Task: estimate the RPBE//rev-vdW-DF2 result for *NHN → *NH + *N over Mo(111) (remark: not checked against measurements).
Answer: reaction energy for separately adsorbed reactants and products -1.87 eV

Q: What does rev-vdW-DF2//r²SCAN+rVV10 give for the reaction Ru(chd)(CO)3 → Ru(chd)(CO)3* (between the inhibitors; Ru(chd)(CO)3 = tricarbonyl(1,3-cyclohexadiene)ruthenium) at a full inhibitor layer of butanal (bound by butanal → C4H7O* + ½ H2; 3.8 per nm²), less one molecule per cell, on bare (0001) face of ruthenium (slab cell with a surface area of 1.57 nm²) (remark: not checked against measurements; the inhibitors move aside, over an unknown barrier)?
A: The ΔE$_{rxn}$ (separated reactants → adsorbed products) is -2.67 eV.

Task: estimate the optB88-vdW//r²SCAN+rVV10 result for the reaction [C4H10O2Si]H* + Hf(NMe2)4 → [C4H10O2Si]Hf(NMe2)3* + HNMe2 (Hf(NMe2)4 = tetrakis(dimethylamido)hafnium) at a full inhibitor layer of butyltrihydroxysilane (bound by Si(nBu)(OH)3 + H* → SiC4H11O2* + H2O; 2.8 per nm²) on OH-terminated amorphous SiO$_{2}$ (4.1 OH nm⁻²) (slab cell with a surface area of 1.45 nm²) (remark: not checked against measurements; one patch of a glass that a learned potential made; the slab has a lower form).
Answer: ΔE$_{rxn}$ (separated reactants → adsorbed products) -2.22 eV and E(separated products) − E(separated reactants) -1.48 eV